Calculated properties

When half-Heusler BiLuNi is calculated with r²SCAN, the electronic dielectric constant is 21.4, the ε0 − ε∞ is 2.86, the refractive index n is 4.62, the refractive index anisotropy (Δn) is 0.000, the below-gap reflectance is 0.415 and the electronic dipole polarizability is 13.3 Å³ per formula unit.